Simulation summary

Rb₄Th₂(P₂Se₆)₃ (space group P1̄) by HSE06 -> theoretical minimum direct band gap 2.39 eV, theoretical electronic band gap E_g with SOC included 2.32 eV
Li2GeSe3 (space group Pmmn) by r2SCAN -> formation enthalpy -0.8 eV/atom
YZr₂N₃ (space group P3̄m1), spin-orbit: if heavy by r2SCAN -> electrical resistivity due to phonon scattering at 300 K along the least resistive direction 17.95 μΩ·cm, ρ_max/ρ_min over crystal directions 1.17, ρ_ph(77 K) from Ziman's formula (r2SCAN, with any SOC correction) 1.51 μΩ·cm, r2SCAN phonon-limited temperature coefficient of resistivity α at 300 K with any correction for spin-orbit coupling 0.441 % per K, Drude relaxation time at 300 K (r2SCAN, with any spin-orbit correction) 6.7 fs, plasma frequency (r2SCAN, with any SOC correction) 6.20 eV
Cs16Pb4Hf3O12 (space group P-43n) by HSE06 -> volume 31 Å³ per atom
Be₂(NH₃)B₄N₄F₄ (space group P3) by r²SCAN+rVV10 -> volume 10 Å³ per atom
Bi2O2Te (space group I4/mmm) by r2SCAN -> ρ 9.43 g/cm3, E_compound − E_competing phases -7 meV atom⁻¹, energy of cohesion 3.46 eV/atom
ScPt2Pb (space group P63/mmc) by r2SCAN -> shear modulus 28 GPa, elastic modulus 78 GPa
YMg3Sb5Se6S6 (space group Cm), (11-1) surface by r2SCAN -> surface formation energy 0.3 J/m^2
Ag₂InAlO₄ (space group P3̄m1), (112̄0) surface plane by r2SCAN -> surface formation energy 0.8 J/m^2
Ta3In5Pb2Bi5 (space group P4/nmm) by PBEsol -> ρ 10.36 g/cm3, E_compound − E_competing phases 48 meV atom⁻¹, density of states at the Fermi level 0.52 per eV per atom
Mg2SeS (space group R-3m), temperature: 300 by Boltzmann equation in PET-MAD, on a structure that the potential relaxed and DFT didn't -> mean LTC at 300 K (phonon Boltzmann equation, machine-learned force field) 5.06 W/m·K, phonon thermal conductivity in the direction of highest conductivity at 300 K from Boltzmann transport calculations with an ML potential 5.06 W/m·K, lowest principal lattice thermal conductivity (LTC) at 300 K from a phonon BTE calculation with a machine learning potential (MLP) 5.06 W/m·K, ratio of maximum to minimum directional lattice thermal conductivity at 300 K from the Boltzmann transport equation with a machine learning interatomic potential 1.00, average lattice thermal conductivity without isotope scattering at 300 K from the Boltzmann transport equation with a machine-learned interatomic potential 5.20 W/m·K, average phonon broadening relative to mode frequency at 300 K from the BTE with a machine-learning force field 2.36 %
Sr6GeN2Se (space group Pmn21), (120) surface by r2SCAN -> surface formation energy 0.8 J/m^2
AgCd₂InS₄ (space group Cm) by Boltzmann equation in r²SCAN+rVV10 -> off-diagonal share of the lattice thermal conductivity at 300 K from r2SCAN Boltzmann transport 9.43 %, ratio of largest to smallest principal lattice thermal conductivity at 300 K from the phonon Boltzmann equation at the r²SCAN level 1.70, 300 K lattice thermal conductivity (LTC) in the lowest-κ direction from r2SCAN Boltzmann transport calculations 0.92 W/m·K, mean relative phonon linewidth at 300 K (BTE, r2SCAN) 3.30 %, average lattice thermal conductivity at 300 K from the Boltzmann transport equation with r2SCAN 1.14 W/m·K, orientationally averaged lattice contribution to the thermal conductivity for a crystallite size of 20 nm at 300 K (vdW-corrected r2SCAN) 0.760 W/m·K
Be₃Zr₂O₇ (space group P4̄2₁m) by r2SCAN -> shear modulus 115 GPa, elastic modulus 289 GPa
Sr₄Sb₂Te (space group I4̄2d) by r²SCAN+rVV10 -> volume 35 Å³ per atom
Ag₂SiS₃ (space group Cmc2₁) by r²SCAN+rVV10 -> formation enthalpy -0.4 eV/atom
MgZn₄Be₃Te₈ (space group P4̄) by r2SCAN -> total magnetic moment per atom 0.0 Bohr magnetons per atom
Nb₁₅Si₄N₂₁ (space group P3m1) by r2SCAN -> ρ 6.92 g/cm3, E_compound − E_competing phases 53 meV atom⁻¹, energy of cohesion 6.66 eV/atom, density of states at the Fermi level 0.17 per eV per atom
zinc-blende InSb (space group F4̄3m) by r2SCAN -> total magnetic moment per atom 0.0 Bohr magnetons per atom
Tl2Pb3O4 (space group C2/c) by HSE06 with spin-orbit coupling -> ΔE_g (smallest vertical gap minus band gap, HSE06 with SOC) 0.05 eV, HSE06 energy gap without minus with spin-orbit interaction 0.07 eV
Ni₂CrVO₆ (space group R3), double counting: following, bands: r2scan, kelvin: 600, wavelength: 633 by r²SCAN+DMFT at 600 K with no U on the anions -> paramagnetic band gap in the DMFT optical calculation 1.7 eV, DMFT reflectance at 633 nm 26 %, absorption coefficient at a wavelength of 633 nm from dynamical mean-field theory 10.8 per μm, DMFT absorption onset (α = 5 μm⁻¹) in the insulating state 1.8 eV, α_sol (200 nm insulator film, DMFT) 45 %
Na₄Au₂O (space group I4/mmm) by r2SCAN -> shear modulus 23 GPa, elastic modulus 59 GPa
(PH₄)Br·3HF (space group R3) by HSE06 -> theoretical minimum direct band gap 6.45 eV, theoretical electronic band gap E_g with SOC included 6.11 eV
LiCu₂TaTe₄ (space group P4̄2m) by HSE06 -> theoretical band gap E_g 1.8 eV
Sr₅As₄ (space group Cmce) by r²SCAN+rVV10 -> formation enthalpy -1.4 eV/atom
Sr₇LaTa₆V₂O₂₄ (space group R32), wavelength: 555, thickness: 200 by r2SCAN -> a* 24, CIE 1976 colour parameter b* 26, CIE 1976 a,b chroma 35, solar absorption efficiency of a flat surface 68 %, light transmittance τ_v of a layer of thickness 200 nm under daylight illumination 6 %, spectral width of the hyperbolic region 0.00 eV
LaRu2RhB2 (space group Cccm) by r2SCAN -> shear modulus 110 GPa, elastic modulus 282 GPa
Li3SrNiBi5 (space group P4/nmm) by r²SCAN, from the optical spectrum -> Drude plasma frequency 6.45 eV
Ge₆Sb₃As (space group Pm) by r²SCAN+rVV10 -> ρ 5.45 g/cm3, E_compound − E_competing phases 69 meV atom⁻¹, energy of cohesion 3.52 eV/atom
Fe₃Ni (space group P4/mmm), (3 1 1) surface plane by r2SCAN -> electron work function 4.2 eV
Ba2WO5 (space group P4mm) by r²SCAN, of the electrons alone, at long wavelengths -> birefringence 0.090, refractive index n 1.903
MnTiSiO5 (space group P-1) by r²SCAN+U -> compression modulus 139 GPa